DFT results

* amorphous SiO₂ surface with 4.1 OH groups per square nanometer, reaction O-H* + O-Pd(hfac)* → (O)2Pd* + Hhfac (later ligand exchange; following O-H* + Pd(hfac)2 → O-Pd(hfac)* + Hhfac; the grafted Pd is bonded to one O and one OH of the surface), simulation box cross-sectional area: 1.45 nm2: r2SCAN+rVV10 (remark: one patch of a glass that a learned potential made; charges from the smooth valence density) Bader partial charge q of the H reaction center in the transition state 0.71 e, Bader partial charge q of the Pd reaction center in the transition state 0.98 e
* AlN(0001̄) under H coverage, reaction NH2(g) + H* → NH3(g) (abstraction by a radical) at a surface N atom, H on three of every four top atoms, 1.00 nm² cell: r2SCAN+rVV10 (remark: charges from the smooth valence density) Bader partial charge q of the H reaction center in the transition state 0.42 e